Calculated properties

Q: What does r²SCAN with HSE06's shift give for amorphous Si75Ca25 oxynitride with 18% N (remark: a learned potential made the glass)?
A: The theoretical Tauc gap is 5.94 eV and the refractive index at 633 nm is 1.655.

Q: What does r²SCAN+rVV10 give for amorphous Si-B-O-N (cation ratio Si:B = 56:44, N/(N+O) = 0.11) (remark: a learned potential made the glass)?
A: The density is 2.125 g/cm³, the Young's modulus is 58.5 GPa, the mean coordination of the cations is 3.52, the mean bond length is 1.542 Å and the formation energy is -2.55 eV/atom.

Q: What does r²SCAN+rVV10 give for amorphous TiNbGeOx (Ti:Nb:Ge = 46:30:24) (remark: a learned potential made the glass)?
A: The density is 4.069 g/cm³, the Young's modulus is 85.1 GPa, the mean coordination of the cations is 5.21, the mean bond length is 1.905 Å and the formation energy is -2.77 eV/atom.

Q: What does r²SCAN with HSE06's shift give for amorphous silicon titanium aluminum oxide (Ti/(Si+Ti+Al) = 0.15, Al/(Si+Ti+Al) = 0.05) (remark: a learned potential made the glass)?
A: The theoretical Tauc gap is 4.87 eV and the refractive index at 633 nm is 1.559.

Task: estimate the r²SCAN with HSE06's shift result for amorphous Zr54La27Ti19 oxide (remark: a learned potential made the glass).
Answer: theoretical Tauc gap 4.60 eV and refractive index at 633 nm 2.160

Q: What does r²SCAN+rVV10 give for amorphous Si73B27 oxynitride with 64% N (remark: a learned potential made the glass)?
A: The density is 2.638 g/cm³, the Young's modulus is 169 GPa, the mean coordination of the cations is 3.73, the mean bond length is 1.647 Å and the formation energy is -1.60 eV/atom.

Task: estimate the r²SCAN with HSE06's shift result for amorphous Ga–Ge–Se (14 at.% Ga, 29 at.% Ge and 57 at.% Se) (remark: a learned potential made the glass).
Answer: refractive index at 1550 nm 2.891

Q: What does r²SCAN+rVV10 give for amorphous Si-B-Y-O-N (cation ratio Si:B:Y = 71:24:5, N/(N+O) = 0.63) (remark: a learned potential made the glass)?
A: The density is 2.708 g/cm³, the Young's modulus is 135 GPa, the mean coordination of the cations is 3.81, the mean bond length is 1.702 Å and the formation energy is -1.65 eV/atom.

Task: estimate the r2SCAN result for amorphous Si57Mg43 oxynitride with 39% N (remark: a learned potential made the glass).
Answer: static dielectric constant 8.54

Q: What does r2SCAN give for amorphous Ge–Sb–Se–S (20 at.% Ge, 15 at.% Sb, 60 at.% Se and 5 at.% S) (remark: a learned potential made the glass)?
A: The static dielectric constant is 12.6.

Q: What does r²SCAN+rVV10 give for amorphous GeSiTe (atomic ratio Ge:Si:Te = 25:25:50) (remark: a learned potential made the glass)?
A: The density is 4.743 g/cm³, the Young's modulus is 30.6 GPa, the mean coordination is 2.99, the mean bond length is 2.563 Å and the formation energy is 0.0591 eV/atom.

Task: estimate the HSE06 result for amorphous SiAlLaOx (Si:Al:La = 55:28:17) (remark: a learned potential made the glass).
Answer: theoretical gap with tail states 5.90 eV